First-principles data

Compound & System & Functional & Remark & Result \\
\hline
amorphous indium gallium zinc oxide with an atomic ratio of In:Ga:Zn = 1:4:1 & O atom (bonded to 1 Ga and 2 Zn at 1.82 to 2.01 Å), defect-free quenched configuration #3 & HSE06 on r2SCAN geometries & such values missed their lab check; a learned potential made the glass & ¹⁷O quadrupole coupling constant (C_Q) -3.39 MHz \\
amorphous ternary oxide containing indium and gallium in a mole ratio of 2 to 1 & O atom (bonded to 4 In; 2.94 Å from the defect) at interstitial H (charge +1; as a hydroxyl; nearest metals In at 2.3 Å, In at 2.6 Å, In at 2.7 Å, In at 2.7 Å and Ga at 3.0 Å) & r2SCAN & such values missed their lab check; a learned potential made the glass; the sign means little, as η is near 1 & ¹⁷O quadrupole coupling constant (C_Q) -1.70 MHz; electric field gradient asymmetry parameter 0.98 \\
amorphous ternary oxide containing indium and zinc in a mole ratio of 2 to 1 & O atom (bonded to 4 In; 2.85 Å from the defect) at an O vacancy (charge 0; the missing O was bonded to 3 In and 1 Zn; nearest metals Zn at 1.8 Å, In at 1.8 Å, In at 2.5 Å, In at 2.7 Å and Zn at 3.8 Å) & r2SCAN & such values missed their lab check; a learned potential made the glass & ¹⁷O quadrupole coupling constant (C_Q) 2.40 MHz; electric field gradient asymmetry parameter 0.88 \\
amorphous In-Ga oxide (In:Ga = 1:2) & O atom (bonded to 3 In; 3.33 Å from the defect) at an O vacancy holding two H (charge 0; as two H on metals; the missing O was bonded to 1 In and 2 Ga; nearest metals Ga at 2.0 Å, Ga at 2.2 Å, In at 2.3 Å, Ga at 2.8 Å and Ga at 3.5 Å) & LAK on r2SCAN geometries & such values missed their lab check; a learned potential made the glass & ¹⁷O quadrupole coupling constant (C_Q) 4.59 MHz \\
amorphous indium gallium zinc oxide with an atomic ratio of In:Ga:Zn = 1:3:6 & O atom (bonded to 2 Ga and 1 Zn; 3.75 Å from the defect) at an O vacancy holding one H (charge +1; as H on metal; the missing O was bonded to 4 Zn; nearest metals Zn at 2.0 Å, Zn at 2.0 Å, Zn at 2.9 Å, Zn at 2.9 Å and Zn at 3.3 Å) & HSE06 on r2SCAN geometries & such values missed their lab check; a learned potential made the glass & ¹⁷O quadrupole coupling constant (C_Q) 5.40 MHz \\
amorphous Ga-Zn oxide (Ga:Zn = 5:1) & O atom (bonded to 3 Ga; 3.04 Å from the defect) at interstitial H (charge -1; as H on metal; nearest metals Ga at 1.7 Å, Ga at 1.8 Å, Ga at 2.8 Å, Ga at 3.0 Å and Ga at 3.6 Å) & LAK on r2SCAN geometries & such values missed their lab check; a learned potential made the glass; usually not the lowest form at this charge; includes a lasting rearrangement of the glass & ¹⁷O quadrupole coupling constant (C_Q) 4.63 MHz \\
amorphous indium gallium zinc oxide with an atomic ratio of In:Ga:Zn = 1:1:4 & O atom (bonded to 1 In, 1 Ga and 2 Zn; 2.79 Å from the defect) at interstitial H (charge +1; as a hydroxyl; nearest metals Zn at 2.4 Å, Zn at 2.4 Å, Zn at 2.4 Å, Zn at 2.6 Å and In at 2.7 Å) & LAK on r2SCAN geometries & such values missed their lab check; a learned potential made the glass; includes a lasting rearrangement of the glass & ¹⁷O quadrupole coupling constant (C_Q) -3.25 MHz \\
amorphous ternary oxide containing indium and gallium in a mole ratio of 1 to 5 & O atom (bonded to 3 Ga; 2.98 Å from the defect) at an O vacancy holding two H (charge +2; as one H on metal and a hydroxyl; the missing O was bonded to 1 In and 2 Ga; nearest metals Ga at 1.8 Å, Ga at 1.9 Å, In at 2.5 Å, Ga at 3.2 Å and Ga at 3.6 Å) & r2SCAN & such values missed their lab check; a learned potential made the glass; the sign means little, as η is near 1 & ¹⁷O quadrupole coupling constant (C_Q) -4.90 MHz; electric field gradient asymmetry parameter 0.96 \\
amorphous ternary oxide containing gallium and zinc in a mole ratio of 1 to 1 & O atom (bonded to 1 Ga and 2 Zn at 1.81 to 2.01 Å), defect-free quenched configuration #4 & r2SCAN & such values missed their lab check; a learned potential made the glass & ¹⁷O quadrupole coupling constant (C_Q) 4.97 MHz; electric field gradient asymmetry parameter 0.83 \\
amorphous ternary oxide containing indium and gallium in a mole ratio of 3 to 1 & O atom (bonded to 2 In and 2 Ga; 3.30 Å from the defect) at interstitial H (charge +1; as a hydroxyl; nearest metals Ga at 2.5 Å, In at 2.6 Å, In at 2.9 Å, In at 3.0 Å and In at 3.1 Å) & LAK on r2SCAN geometries & such values missed their lab check; a learned potential made the glass & ¹⁷O quadrupole coupling constant (C_Q) -3.56 MHz \\
amorphous indium gallium zinc oxide with an atomic ratio of In:Ga:Zn = 3:2:1 & O atom (bonded to 1 In, 2 Ga and 1 Zn; 2.28 Å from the defect) at an O vacancy holding one H (charge +1; as H on metal; the missing O was bonded to 1 In, 2 Ga and 1 Zn; nearest metals Ga at 1.8 Å, In at 2.0 Å, Ga at 2.6 Å, Zn at 3.1 Å and Ga at 3.2 Å) & HSE06 on r2SCAN geometries & such values missed their lab check; a learned potential made the glass & ¹⁷O quadrupole coupling constant (C_Q) 2.11 MHz \\
amorphous ternary oxide containing indium and gallium in a mole ratio of 1 to 1 & O atom (bonded to 1 In and 2 Ga at 1.82 to 2.22 Å), defect-free quenched configuration #6 & HSE06 on r2SCAN geometries & such values missed their lab check; a learned potential made the glass & ¹⁷O quadrupole coupling constant (C_Q) 5.02 MHz \\